{"formula": "LiSO₃Br", "sg": "C2/m", "xc": "r2SCAN+rVV10", "effective mass of electrons along the ab-plane normal [m_e]": 0.58, "me* along b [m_e]": 2.7, "electron effective mass me* along the a direction [m_e]": 3.1}
{"formula": "Na₃SnSi₃O₉F", "sg": "C2/m", "xc": "r2SCAN meta-GGA", "energy above the hull (EAH) [meV/atom]": 0.0, "cohesive energy per atom [eV atom⁻¹]": 5.44, "theoretical density [g/cm³]": 3.23, "formation enthalpy with spin-orbit coupling [eV atom⁻¹]": -2.675}
{"formula": "Sr₂BN₂Br", "sg": "R3̄m", "xc": "r2SCAN meta-GGA", "band gap pressure coefficient [meV/GPa]": 60.1, "calculated band gap volume deformation potential [eV]": -2.94, "calculated volume deformation potential of the minimum direct band gap [eV]": -3.97, "bulk modulus under hydrostatic loading [GPa]": 49.0}
{"formula": "Ti₃P", "sg": "P4₂/n", "xc": "r2SCAN meta-GGA", "C11 [GPa]": 266, "C12 [GPa]": 99.5, "C13 [GPa]": 87.7, "C33 [GPa]": 268, "C44 [GPa]": 85.1, "C66 [GPa]": 90.7}
{"formula": "Sr₄GaAs₄", "sg": "P4₂/nmc", "xc": "r2SCAN+rVV10", "ratio of absorption cross-section to particle volume for a small sphere suspended in water at wavelengths of 400 to 700 nm [μm²/μm³]": 7.6, "ratio of absorption cross-section to particle volume for a small sphere suspended in water at wavelengths of 700 to 1350 nm [μm²/μm³]": 7.0}
{"formula": "Ba₃(PO₄)₂", "sg": "R3̄m", "xc": "r2SCAN meta-GGA", "band gap pressure coefficient [meV/GPa]": 47.5, "calculated band gap volume deformation potential [eV]": -3.81, "calculated volume deformation potential of the minimum direct band gap [eV]": -3.95, "bulk modulus under hydrostatic loading [GPa]": 80.3}
{"formula": "VFePd4", "sg": "Pmmm", "xc": "r2SCAN meta-GGA", "n(V 3d) per atom summed over filled states": 3.7, "normalized first moment of the occupied V 3d projected density of states about EF [eV]": -2.02, "n(Fe 3d) per atom summed over filled states": 6.4, "normalized first moment of the occupied Fe 3d projected density of states about EF [eV]": -3.71, "n(Pd 4d) per atom summed over filled states": 9.3, "normalized first moment of the occupied Pd 4d projected density of states about EF [eV]": -3.27}
{"formula": "Pt₂Cu₅Au", "sg": "I4/mmm", "xc": "r2SCAN meta-GGA", "mean atomic volume [A^3/atom]": 13.3}
{"formula": "AsCl₃", "sg": "P2₁2₁2₁", "xc": "r2SCAN+rVV10", "energy offset between the first and second valence bands [eV]": 0.00}
{"formula": "Ca₂InGa₂", "sg": "Cmmm", "xc": "r2SCAN meta-GGA", "reflectance (λ = 450 nm) [%]": 51, "reflectance (λ = 550 nm) [%]": 64, "reflectance (λ = 633 nm) [%]": 62, "reflectance (λ = 650 nm) [%]": 62}
{"formula": "Hf₂ZrPt", "sg": "P4/mmm", "xc": "r2SCAN meta-GGA", "average net Bader charge per Hf atom [e]": 0.73, "average net Bader charge per Zr atom [e]": 0.46, "average net Bader charge per Pt atom [e]": -1.92}
{"formula": "Ca₂AuSb", "sg": "Fm3̄m", "xc": "r2SCAN+rVV10", "E_f [eV atom⁻¹]": -1.01}
{"formula": "Ce2W3O12", "sg": "C2/c", "xc": "r2SCAN+U", "energy above the hull (EAH) [meV/atom]": 0.0, "theoretical density [g/cm³]": 6.69, "measured": "density = 6.77 g/cm³ (298 K)"}
{"formula": "C5H5AgO4", "sg": "C2/c", "xc": "r2SCAN+rVV10", "C44 [GPa]": 4.1, "C55 [GPa]": 8.4, "C66 [GPa]": 8.4, "C15 [GPa]": -0.9, "C25 [GPa]": -4.5, "C35 [GPa]": -0.6}
{"formula": "MgPd₃In₃", "sg": "R3̄m", "xc": "r2SCAN meta-GGA", "absolute value of the nuclear quadrupole coupling constant of palladium [MHz]": 36.9, "highest nuclear quadrupole resonance frequency of palladium [MHz]": 11.1, "electric field gradient Vzz at In [×10²¹ V/m²]": 13.4, "η of the EFG at In": 0.44, "absolute value of the nuclear quadrupole coupling constant of indium [MHz]": 249, "highest nuclear quadrupole resonance frequency of indium [MHz]": 40.9}
{"formula": "FeAu₄", "sg": "I4/mmm", "xc": "r2SCAN meta-GGA", "bulk modulus [GPa]": 152}
{"formula": "Ba₃GaSb₃", "sg": "Pnma", "xc": "r2SCAN+rVV10", "E_f [eV atom⁻¹]": -1.07}
{"formula": "HfTi₃Ru₄", "sg": "Pmmm", "xc": "r2SCAN meta-GGA", "bulk modulus [GPa]": 222}
{"formula": "SrNiRhCu", "sg": "R3m", "xc": "r2SCAN meta-GGA", "C11 [GPa]": 194, "C12 [GPa]": 73.7, "C13 [GPa]": 22.8, "C33 [GPa]": 124, "C44 [GPa]": 12.8, "C14 [GPa]": 5.6}
{"formula": "TiCoPt₆", "sg": "P4/mmm", "xc": "r2SCAN meta-GGA", "theoretical density [g/cm³]": 17.9}
{"formula": "CeAuI5", "sg": "C2/c", "xc": "r2SCAN+rVV10", "centre of gravity of the occupied I 5p states with respect to the top of the valence band [eV]": -1.58}
{"formula": "RbBiCoCl₆", "sg": "C2", "xc": "r2SCAN+U+rVV10", "closest Co–Cl contact distance [Å]": 2.46, "closest Bi–Cl contact distance [Å]": 2.71, "closest Rb–Cl contact distance [Å]": 3.23}
{"formula": "CaLa5In6", "sg": "Cmmm", "xc": "r2SCAN meta-GGA", "closest Ca–In contact distance [Å]": 3.35, "closest La–In contact distance [Å]": 3.36}
{"formula": "Rb6I2BrCl3", "sg": "C2/m", "xc": "HSE06 hybrid DFT", "calculated band-gap energy [eV]": 4.93}